Simulation summary

bare Ru(0001) slab, reaction OctPO3H2 → C8H18O3P* + H* (by O-H scission; OctPO3H2 = octylphosphonic acid), 1.57 nm² cell / rev-vdW-DF2//r²SCAN+rVV10 (remark: not checked against measurements) / reaction energy (from the separated reactants to the adsorbed products) -2.70 eV